DFT results

HgIn4Te2Se(10-1) (P2/m, #10), terminated by In over HgTe
functional: r2SCAN+rVV10
E_vac − E_F: 4.16 eV

potassium molybdenum oxide K2MoO4 (C2/m, #12), (001) face, terminated by 2 O over KMo, from the bulk band edges
functional: HSE06
valence band maximum below the vacuum level: 8.04 eV

intermetallic TbPt4In(110) (F-43m, #216), terminated by a half-occupied layer of Pt over TbPt2In
functional: r2SCAN
surface energy: 1.41 J/m2

bixbyite In2O3, migration of the boron interstitial, q=+3
functional: RPA+ on r2SCAN's orbitals
remark: this method missed its lab check
3D migration barrier: 1.85 eV

Sr3B2S6 (C2/c, #15), Si_B center
functional: HSE06
(+1/0) donor level above the valence band: 1.85 eV
(+1/0) donor level below the conduction band: 1.45 eV
(0/-1) acceptor level above the valence band: 2.20 eV
(0/-1) acceptor level below the conduction band: 1.10 eV

ZnSn(Sb0.375P0.625)2 (I-42d, #122), random substitutional alloy
functional: HSE06
gap from the valence-band maximum to the conduction-band edge at zone-boundary k = (0.5, 0.5, 0): 1.20 eV
conduction band edge near k = (0, 0, 0.69) relative to the VBM: 1.43 eV
gap from the valence-band maximum to the conduction-band edge at zone-boundary k = (0, 0, 1): 1.46 eV

Hf2ON2(100) (I4/mmm, #139), terminated by Hf2ON2 over Hf2ON2, from the bulk band edges
functional: r2SCAN
valence band maximum below the vacuum level: 5.04 eV

Ti2TlC MAX phase(10-10), terminated by Tl (out of Ti2Tl) over 2 Ti (out of Ti2Tl) and 2 C
functional: r2SCAN
surface energy: 1.80 J/m2

scandium cobalt silicide Sc3Co2Si3 (Cmcm, #63), (010) face, terminated by 2 Sc over 2 Si
functional: r2SCAN
surface energy: 1.36 J/m2

cerium nickel boride Ce2Ni5B4 (C2/m, #12), (001) face, terminated by a half-occupied layer of Ni over Ce
functional: r2SCAN
E_vac − E_F: 2.83 eV

Fe2Al3Si (Fd-3m), (100) surface, ending in Al over 2 Fe
functional: r2SCAN
E_vac − E_F: 4.49 eV

Mg3MoN3 (Cmcm), (001) surface, ending in Mg3MoN3 over Mg3MoN3, from the bulk band edges
functional: HSE06
valence band maximum below the vacuum level: 3.74 eV

monoclinic HfO2, nearest-neighbor Sr_Hf–Sr_Hf pair
functional: r2SCAN
remark: the host may rearrange around Sr_Hf–Sr_Hf(-2)
metastable (-1/-2) double acceptor level above the valence band: 0.49 eV
metastable (-2/-3) triple acceptor level above the valence band: 1.57 eV

K2Zn(H2P2O7)2·2H2O (P-1), interstitial O
functional: r2SCAN with HSE06 band edges
zero-phonon line (ZPL) for electron capture at q = -1: 3.81 eV
reorganisation energy λ for electron capture by a centre of charge -1: 2.49 eV
average phonon energy ⟨ħω⟩ for electron trapping at a defect of charge -1: 96 meV
classical barrier height E_b for radiationless electron capture at defect charge -1: 0.18 eV
peak photon energy emitted if electron capture by the -1 charge state is radiative: 1.33 eV
free-to-bound emission linewidth at room temperature (electron capture in charge state -1): 1.18 eV

lanthanum platinum aluminum silicide La2Pt3Al4Si2 (Cmmm, #65), (010) face, terminated by La over Si and, on the other side, terminated by Pt over 2 Al, Pt and 2 Al
functional: r2SCAN
average surface formation energy: 1.47 J/m2
directionally averaged mean tensile surface stress f: 1.1 N/m

silver tungsten oxide Ag2W2O7 (P-1, #2), Cl_O center, Wyckoff 2i, at 0.17 0.51 0.7 in direct coordinates
functional: r2SCAN with HSE06 band edges
(+1/0) donor level above the valence band: 2.12 eV
(+1/0) donor level below the conduction band: 0.74 eV

alpha-Al2O3, nearest-neighbor F_O–v_O pair
functional: PBE0
remark: F_O–v_O(-2) has rearranged away from the named sites
(-1/-2) double acceptor level above the valence band: 8.33 eV

titanium germanide Ti5Ge4 (Pnma, #62), (100) face, terminated by 2 Ti over Ge
functional: r2SCAN
surface energy: 1.94 J/m2

MnGe3Br8 (R-3m, #166)
functional: r2SCAN+U+rVV10
vertical distance between the top and bottom atoms of a layer: 3.25 angstrom
lattice strain on going from bulk to free-standing monolayer: 0.0 %
centre-to-centre layer separation in the crystal: 6.31 angstrom
minimum interatomic separation between neighbouring layers: 3.84 angstrom

CaV2O6 (C2/m), Nd on Ca's site
functional: r2SCAN with HSE06 band edges
remark: 4f levels left out
(+1/0) donor level above the valence band: 3.44 eV
(+1/0) donor level below the conduction band: 1.07 eV

alpha-Na3AlH6(10-1), terminated by H over H, H and Na3Al, from the bulk band edges
functional: HSE06
E_vac − E_CBM: 1.74 eV

strontium lanthanum oxide SrLaO (C2/m, #12), (001) face, terminated by LaO over Sr, Sr, LaO and LaO
functional: r2SCAN+rVV10
E_vac − E_F: 2.28 eV

PdSeO3 (C2/m, #12), v_Pd center, in equilibrium with the competing phases the host would decompose into
functional: r2SCAN+rVV10 with HSE06 band edges
E_f(q = +1, E_F = E_VBM): 3.83 eV
E_f(q = 0, E_F = E_VBM): 3.51 eV
E_f(q = -1, E_F = E_VBM): 3.94 eV
E_f(q = -2, E_F = E_VBM): 4.50 eV

Bi3In5S12 (C2/m), neutral S vacancy, site 4i at 0.19 0 0.35, S-rich
functional: r2SCAN
unrelaxed formation energy E_f: 2.10 eV
change in total magnetic moment: 0.0 Bohr magnetons

intermetallic BaSn(001) (Cmcm, #63), terminated by a half-occupied layer of BaSn over BaSn
functional: r2SCAN
outward relaxation of surface Ba atoms relative to the slab center: -0.05 angstrom
outward relaxation of surface Sn atoms relative to the slab center: -0.20 angstrom

strontium rhodium oxide SrRh2O4 (Pmmn, #59), (011) face, terminated by a half-occupied layer of Rh over 2 O and Sr
functional: r2SCAN
E_vac − E_F: 4.37 eV

Zn4P6N12Se(100) (I-43m, #217), terminated by a half-occupied layer of P over 2 Zn
functional: r2SCAN
outward relaxation of surface P atoms relative to the slab center: 0.16 angstrom

beta-Si3N4, nearest-neighbor O_N–v_N pair
functional: r2SCAN
remark: the host may rearrange around O_N–v_N(-3); the host may rearrange around O_N–v_N(-4); O_N–v_N(-4) may not be converged
(-3/-4) transition level above the valence band: 4.68 eV

CuInGeSe4 (I-4, #82), Ge_In center
functional: r2SCAN+rVV10 with HSE06 band edges
E_ZPL (hole capture, initial charge 0): 1.22 eV
reorganisation energy λ for hole capture by a centre of charge 0: 0.30 eV
mean phonon energy E_ph for capture of a hole by the 0 charge state: 19 meV
lower-bound estimate of the Huang–Rhys parameter S for hole trapping in charge state 0: 15.6
classical barrier ΔE_b for non-radiative hole capture in the 0 charge state: 0.69 eV
PL band maximum ħω_max for radiative capture of a VBM hole in charge state 0: 0.91 eV

M-YTaO4 (C2/c), O vacancy, site 8f at 0.24 0.47 0.21
functional: DD-RSH-CAM
(+2/+1) double donor level above the valence band: 4.23 eV
(+2/+1) double donor level below the conduction band: 2.75 eV
(+1/0) donor level above the valence band: 4.66 eV
(+1/0) donor level below the conduction band: 2.32 eV
(0/-1) acceptor level above the valence band: 5.99 eV
(0/-1) acceptor level below the conduction band: 1.00 eV

Cs3U2O6(PO4) (C2/c, #15), (100) face, terminated by O over O, O and CsUP, from the bulk band edges
functional: r2SCAN
valence band maximum below the vacuum level: 6.03 eV

magnesium niobium oxide Mg3Nb2O8 (Cmce, #64), O_i center, in the growth limit that most favours this defect
functional: r2SCAN with HSE06 band edges
defect formation enthalpy with the Fermi energy at midgap: 2.54 eV